DFT results

We ran ωB97M-V//PBE0-D3(BJ) on the gas-phase reaction W(OEt)6 → W(OEt)5 + OEt (remark: not checked against measurements) and found that its bond dissociation enthalpy at 298 K is 297.6 kJ/mol, its Gibbs energy of reaction at 298 K and 1 bar is 234 kJ/mol, its Gibbs energy of reaction at 500 K and 1 bar is 189 kJ/mol and its Gibbs energy of reaction at 700 K and 1 bar is 145 kJ/mol.
When rutile TiO2 with 2 Al for Ti and 1 O vacancy in 8 formula units (lowest arrangement found, (110) film clamped to the lattice of SnO2, space group P1) is calculated with HSE06 on r2SCAN+rVV10 geometries (remark: not checked against measurements), the calculated band gap is 3.94 eV.
When the gas-phase dissociation SnMe3(NC4H8) → SnMe2(NC4H8) + CH3 (ligand: pyrrolidino) is calculated with ωB97M-V//ωB97X-D3(BJ) (remark: not checked against measurements), the bond dissociation energy at 0 K is 2.86 eV.
When an O atom (bonded to 1 Ga and 2 Zn; 3.08 Å from the defect) at an O vacancy holding one H (charge +1; as H on metal; the missing O was bonded to 2 In and 2 Ga; nearest metals Ga at 1.9 Å, In at 2.2 Å, Ga at 2.6 Å, In at 2.8 Å and In at 3.5 Å) in amorphous InGaZnO4 (cooled at 270 K/ps) is calculated with LAK on r2SCAN geometries (remark: such values missed their lab check; a learned potential made the glass; the sign means little, as η is near 1), the quadrupole coupling C_Q of ¹⁷O is -3.57 MHz.
When the reaction Ga* + 3 F* + 2 HCl(g) → Ga vacancy + GaFCl2(g) + 2 HF(g) at a top Ga atom (originally bonded to 3 F and 2 O) on fluorinated β-Ga2O3(010), with 11.6 F per nm² (1.37 nm² cell) is calculated with rev-vdW-DF2//r2SCAN+rVV10 (remark: r2SCAN+rVV10 missed its lab check on which materials etch; the surface is metastable, as it has a lower form), the overall reaction energy per atom removed is 3.21 eV.
When an O atom (of a hydroxyl; neighbours Ga at 1.84 Å (which has 4 O), Zn at 1.93 Å (4 O); H at 1.039 Å; 1.04 Å from the defect) at interstitial H (charge -1; as a hydroxyl; nearest metals Ga at 2.2 Å, Zn at 2.2 Å, Ga at 2.5 Å, Zn at 2.6 Å and In at 3.1 Å) in amorphous In-Ga-Zn oxide (In:Ga:Zn = 4:2:3) is calculated with LAK on r2SCAN geometries (remark: such values missed their lab check; a learned potential made the glass; metals trap two of the electrons, and in HSE06 such forms are almost never as stable as charge +1; includes a lasting rearrangement of the glass), the quadrupole coupling C_Q of ¹⁷O is 4.78 MHz and the field-gradient asymmetry η is 0.65.
When SiH₃(NiPr₂) on β-Si₃N₄(0001) with surface coverages of 6.0 NH₂/nm² and 6.0 NH/nm² (associative (non-dissociative) adsorption at 0.67 nm⁻²) is calculated with r2SCAN+rVV10, the deformation energy of the surface is 0.01 eV, the deformation energy of the adsorbate is 0.02 eV, the interaction energy of the deformed adsorbate and surface is -0.57 eV and the nonlocal dispersion term of the adsorption energy is -0.39 eV.
We ran hybrid DFT (HSE06) on cerium-doped tetragonal ZrO₂ (P42/nmc) at 6.25% cation substitution, dopants stacked in consecutive adjacent cation planes normal to the polar structure's c axis (Zr₃₀Ce₂O₆₄ periodic cell, no epitaxial constraint, relaxed lattice) (remark: not checked against measurements) and found that its mean optical permittivity is 4.80.
When one Ru-for-Si substitution 3.1 Å deep in PtSi(011) with Si termination (axes chosen so that b < a < c) is calculated with rev-vdW-DF2 (remark: this method missed its lab check on pure metals), the substitution energy (Ru taken from solid Ru, Si returned to solid Si) is 2.53 eV and the segregation energy (from the like site 5.1 Å deep, negative if this site is favored) is -0.20 eV.
When molybdenum in an interstitial position (Moᵢ) in GaN (gallium nitride) (overall spin moment 2 μB when the defect charge is +4, 3 μB when it is +3, metastable arrangement when it is +4) is calculated with DD-r2SCAN (remark: such values missed their lab check), the emission width at 0 K (electron capture at charge +4) is 0.47 eV.
We ran rev-vdW-DF2//r2SCAN+rVV10 on the reaction SiH2* → Si* + H2(g) (elimination from an adsorbed fragment; the group's H leaves with one of its own H atoms) bridging the two atoms of one dimer (Ge and Ge) on otherwise bare Si(001)-2×1 with a single-atomic-layer Ge termination (2.36 nm² simulation cell) (remark: not checked against measurements) and found that its reaction energy (to the separated products) is 1.24 eV, its reaction energy (to the adsorbed products, before desorption) is 1.17 eV and its desorption energy of the gaseous product is 0.07 eV.
We ran LAK on r2SCAN+rVV10 geometries on As-doped 2H-WSe₂ (P63/mmc, 6.25% of Se sites substituted, 2.0×10²¹ cm⁻³) (layered bulk crystal, periodic neutral dopants, pristine r2SCAN+rVV10 cell, no SOC) (remark: not checked against measurements) and found that its shift on doping of the lowest level into which the valence band edge splits (minority spin) is -0.740 eV, its spectral weight of the lowest level into which the valence band edge splits (minority spin) is 11 %, its shift on doping of the second-lowest level into which the valence band edge splits (minority spin) is 0.252 eV and its spectral weight of the second-lowest level into which the valence band edge splits (minority spin) is 88 %.
When the gas-phase dissociation TiCpBr2⁻ → TiCpBr + Br⁻ is calculated with ωB97M-V//ωB97X-D3(BJ) (remark: not checked against measurements), the dissociation energy at 0 K is 2.12 eV.
We ran rev-vdW-DF2 on an ordered monolayer of the alkyne C8H6 (R-C≡CH → RCC* + ½ H2, R = phenyl) on bare Ru(0001) surface (grafting density 3.97 molecules/nm², 2 per simulation cell) (remark: this kind of calculation missed its lab check) and found that its monolayer thickness (from the uncoated surface's top atom to the molecules', not counting H) is 5.7 Å.
We ran HSE06 on r2SCAN geometries on a single interstitial Na atom in a-La₂O₃ (charge state +1, averaged over cells) (remark: not checked against measurements; a learned potential made the glass; a lower path may be missing) and found that its barrier to migrate 10 Å from its lowest site is 2.72 eV.
When O_i in a-In-Ga-O (In:Ga = 2:1) is calculated with DD-PBE0 (remark: a learned potential made the glass; not checked against measurements, and a related check on crystals missed), the standard deviation over sites of the transition level (0/-2) is 0.22 eV and the standard deviation over sites of the transition level above valence band (0/-2) is 0.22 eV.
When a surface Rh atom (bonded to H and 9 Rh; level with the adsorbate-free surface's top heavy atom; one of 2 alike) beside reacted HCOOH (split into CHO2 (on Rh) and H (on Rh)) on bare Rh(111) (coverage 1.01 per nm²) is calculated with r2SCAN on r2SCAN+rVV10 geometries (remark: other products may be lower), the Bader charge of Rh (ground state) is 0.01 e, the Bader charge of Rh (with the core hole, counting its charge) is -0.11 e and the range of the initial-state Rh 3d5/2 shifts over the like atoms (highest less lowest) is 0.08 eV.
When the decomposition of chemisorbed or physisorbed AlI₂ to surface-bound AlI and I on Al/Ir-terminated IrAl(110) is calculated with rev-vdW-DF2 (remark: DFT didn't follow the whole path), the Al-I distance in the transition state (breaking bond) is 2.91 Å, the magnitude of the transition state's imaginary frequency (rigid slab) is 20 cm-1, the net Bader charge on the adsorbate in the transition state is 0.74 e and the zero-point correction to the forward barrier is 0.00 eV.
We ran HSE06-D3//r2SCAN+rVV10 on EtCOOH adsorbed on Si(100)-(2×1), with one H on each dimer atom (coverage 0.85 per nm², reacted: 1 of its O on 1 Si, 1 of its C on 1 Si, inserted into a surface bond, and in the surface 1 Si-Si bond opened) (remark: not checked against measurements; other products may be lower) and found that its reactive adsorption energy from the gas (negative if exothermic) is -0.62 eV.
When LaRhIn₂ (No. 63) (DFT-r2SCAN optimised structure, a_0 < c_0 < b_0) is calculated with HSE06 + Boltzmann transport with a constant mean free path (remark: the same calculation in r2SCAN missed its lab check), the ordinary weak-field Hall coefficient at 295 K (negative if electron-like) (field along a) is -2.10 ×10⁻¹⁰ m³/C, the ordinary weak-field Hall coefficient at 295 K (negative if electron-like) (field along b) is 4.92 ×10⁻¹⁰ m³/C, the ordinary weak-field Hall coefficient at 295 K (negative if electron-like) (field along c) is 1.59 ×10⁻¹⁰ m³/C and the ordinary weak-field Hall coefficient at 295 K (negative if electron-like) (averaged over directions) is 1.47 ×10⁻¹⁰ m³/C.
We ran optB88-vdW//rev-vdW-DF2 on the decomposition of chemisorbed or physisorbed CH₃CH₂CH₂ to surface-bound CH₃CHCH₂ and H on Ni/Si-terminated NiSi(111) (remark: not checked against measurements) and found that its reaction energy (each species adsorbed separately) is -0.19 eV.
We ran RPBE//r2SCAN+rVV10 on F adsorbed on clean Ge(100)-p(2×2) with tilted dimers, 9.4 atoms/nm² (in-plane supercell area: 1.28 nm2) (remark: a rebuilt layer, which a real surface needn't reach; r2SCAN+rVV10 missed its lab check on level shifts) and found that its shift of the vacuum level from the unmodified surface (against the potential deep in the slab) is 2.30 eV.
When an O atom (bonded to 3 Ga; 3.96 Å from the defect) at interstitial H (charge -1; as H on metal; nearest metals In at 1.8 Å, In at 2.6 Å, In at 3.2 Å, In at 3.4 Å and Ga at 3.4 Å) in a-InGaZnO (In:Ga:Zn = 1:2:1) is calculated with HSE06 on r2SCAN geometries (remark: such values missed their lab check; a learned potential made the glass; usually not the lowest form at this charge; the sign means little, as η is near 1), the quadrupole coupling C_Q of ¹⁷O is -5.15 MHz.
When the gas-phase reaction W(tBu)Cl5 → WCl5 + tBu is calculated with CCSD(T)//PBE0-D3(BJ) (remark: spin-orbit coupling is treated only roughly), the bond dissociation enthalpy at 298 K is 72.2 kJ/mol.
We ran HSE06 ΔSCF on r2SCAN geometries on an O atom (neighbours Zn at 1.93 Å (which has 4 O), Zn at 1.97 Å (4 O), In at 2.04 Å (5 O); 2.77 Å from the defect) at interstitial H (charge -1; as H on metal; nearest metals Zn at 1.6 Å, Zn at 2.0 Å, Zn at 2.5 Å, Zn at 2.7 Å and Zn at 3.1 Å) in a-InGaZnO (In:Ga:Zn = 1:1:4) (remark: not checked against measurements; a learned potential made the glass; usually not the lowest form at this charge; without the cell's charged background, about 0.2 eV higher per unit of positive charge) and found that its core-level O 1s binding-energy shift (relative to its element's mean in the defect-free film) is -0.83 eV.
When a free-standing (112) film of 12 cation layers cut from tetragonal (P42/nmc) Hf0.5Zr0.5O2 (indexed on a 3.6 × 3.6 × 5.2 Å cell, Hf and Zr in alternate planes, bare) is calculated with r2SCAN+rVV10 (remark: not checked against measurements; it may have no barrier to the lower form; only metastable; the k-mesh can miss a band edge), the electron affinity (from the bulk band edge, mean of both faces) is 2.44 eV.
We ran optB88-vdW//r2SCAN+rVV10 on the reaction C3H9OSi* + H2O → C3H10OSi + OH* at a full inhibitor layer of (dimethylamino)trimethylsilane (bound by SiMe3(NMe2) + H* → SiC3H9* + C2H7N; 2.7 per nm²) on amorphous Al₂O₃ with 7.2 OH/nm² (1.11 nm² periodic slab model) (remark: r2SCAN+rVV10 missed its lab check on layers' densities and losses; a higher saddle may lie on the way; one patch of a glass that a learned potential made; other bonds change too; the slab has a lower form) and found that its activation barrier (from the adsorbed state) is 1.28 eV and its transition-state energy (relative to the separated reactants) is 0.47 eV.
When trimethylgallium adsorbed on clean TiN(100) (associative (non-dissociative) adsorption at 0.86 nm⁻²) is calculated with r2SCAN+rVV10, the net Bader charge on the adsorbate is -0.15 e and the work function change on adsorption is 0.20 eV.
When an O atom (of a hydroxyl; neighbours Zn at 2.01 Å (which has 4 O), In at 2.17 Å (5 O), Zn at 2.32 Å (5 O); H at 0.990 Å; 0.99 Å from the defect) at interstitial H (charge +1; as a hydroxyl; nearest metals Zn at 2.4 Å, Zn at 2.4 Å, In at 2.5 Å, Zn at 2.8 Å and In at 2.9 Å) in a-InGaZnO (In:Ga:Zn = 5:1:6) is calculated with DFT (r2SCAN) (remark: not checked against measurements; a learned potential made the glass; without the cell's charged background, about 0.2 eV higher per unit of positive charge; with the core hole its sign may differ), the initial-state O 1s binding-energy shift (relative to its element's mean in the defect-free film) is 0.53 eV and the initial-state O 1s binding-energy shift (relative to the same atom without the defect) is 0.70 eV.
We ran ωB97M-V/SMD//B3LYP-D4 with no outer waters on the ligand substitution [Cu(H₂O)₆]²⁺ + H₂PO₄⁻ ⇄ [Cu(H₂PO₄)(H₂O)₅]⁺ + H₂O in aqueous medium (ligand, in any protonation state: phosphate) (remark: this method missed its lab check; the method's mean absolute error on like measurements is 8.1 log units) and found that its log10 of the binding constant at 25 °C is 6.4 and its standard Gibbs energy of reaction at 25 °C is -36.8 kJ/mol.
When a Zn atom (bonded to 4 O; 3.57 Å from the defect) at an O vacancy (charge +2; the missing O was bonded to 1 In and 2 Ga; nearest metals Ga at 2.6 Å, In at 2.7 Å, Ga at 2.8 Å, Zn at 3.3 Å and Ga at 3.3 Å) in amorphous In-Ga-Zn oxide (In:Ga:Zn = 2:1:2) is calculated with DFT (r2SCAN) (remark: such values missed their lab check; a learned potential made the glass), the quadrupole coupling C_Q of ⁶⁷Zn is -10.7 MHz and the field-gradient asymmetry η is 0.74.
We ran PBEsol on rescaled r2SCAN geometries on an unsupported 0.67-nm-thick nanosheet with (111) faces, made of Ir (iridium) (No. 225) (3 layers of atoms, upper face decorated with ordered hydrogen adatoms (7.8 nm⁻²), J ∥ [101̄], T = 300 K) (remark: not checked against measurements) and found that its ballistic conductance per width (Fermi level shifted by -0.2 eV) is 14.0 G₀/nm, its ballistic conductance per width (Fermi level shifted by -0.1 eV) is 13.5 G₀/nm, its ballistic conductance per width (Fermi level shifted by +0.1 eV) is 13.1 G₀/nm and its ballistic conductance per width (Fermi level shifted by +0.2 eV) is 14.0 G₀/nm.